DFT results

[r²SCAN+D3(BJ)] monoclinic Ba3 P4 Zn2 (space group C2/m, No. 12), Ag incorporated on the Zn sublattice (AgZn), 1/8 substitution (remark: doubtful: it includes the strain energy of another functional's geometry): substitution energy = 0.82 eV
[PET-OMAD-S (machine-learned potential)] monoclinic Pt3 Si1 (space group C2/m, No. 12), Pb incorporated on the Si sublattice (PbSi), 1/8 substitution: substitution energy = 2.73 eV
[DFT (PBEsol)] tetragonal Al1 Ni4 P1 Pd1 (space group P4/mmm, No. 123), Ga incorporated on the Al sublattice (GaAl), 1/4 substitution: substitution energy = 0.60 eV
[r²SCAN+SOC] hexagonal Al1 Ge1 La1 (space group P63/mmc, No. 194), Hf incorporated on the La sublattice (HfLa) (site 1 of 2), 1/12 substitution: substitution energy = 2.47 eV
[DFT (PBEsol)] monoclinic Ta1 Te4 (space group C2/c, No. 15), Sc incorporated on the Ta sublattice (ScTa), 1/6 substitution (remark: doubtful): substitution energy = -1.87 eV
[optB86b-vdW] ScCoBN (space group P4/nmm), In substituting for Sc, 1 in 8 (remark: doubtful: it includes the strain energy of another functional's geometry): substitution energy = 5.06 eV
[PET-OMat-S (machine-learned potential)] CaPd2Au4 (space group I4/mmm), Cd substituting for Pd, 1 in 8: substitution energy = -0.26 eV
[MACE-MPA-0 (machine-learned potential)] trigonal Pt2 Se10 Ta2 Zr1 (space group P3m1, No. 156), Sb incorporated on the Pt sublattice (SbPt) (site 2 of 2), 1/6 substitution (remark: doubtful: it includes the strain energy of another functional's geometry): substitution energy = 0.80 eV
[DFT (PBEsol)] cubic Bi2 Pd3 S2 (space group I213, No. 199), Sn incorporated on the Bi sublattice (SnBi), 1/8 substitution: substitution energy = -0.26 eV
[r²SCAN+rVV10] BaTiO3 (space group Amm2), Cr substituting for Ti, 1 in 8: substitution energy = 4.19 eV
[MS0] BiAt (space group C2/m), Pb substituting for Bi (5-fold site), 1 in 12 (remark: doubtful: it includes the strain energy of another functional's geometry): substitution energy = -0.07 eV
[LAK] wurtzite ZnO (space group P63mc), Ta substituting for Zn, 1 in 18 (remark: doubtful: it includes the strain energy of another functional's geometry): substitution energy = 1.82 eV
[hybrid DFT (HSE06)] cubic Au3 Nb1 Te4 (space group P-43m, No. 215), Pb incorporated on the Au sublattice (PbAu), 1/12 substitution (remark: doubtful: it includes the strain energy of another functional's geometry): substitution energy = 1.76 eV
[DFT (LDA)] ScPdAg (space group I4mm), Co substituting for Pd, 1 in 9 (remark: doubtful: it includes the strain energy of another functional's geometry): substitution energy = 1.98 eV
[DFT (r2SCAN)] Al8C3N4 (space group R-3m), Be substituting for Al (next to 3 C), 1 in 24: substitution energy = 1.11 eV
[SevenNet-l3i5 (machine-learned potential)] hexagonal B1 Ba1 F2 Ga1 O3 (space group P63/m, No. 176), Zn incorporated on the Ga sublattice (ZnGa), 1/6 substitution: substitution energy = 2.42 eV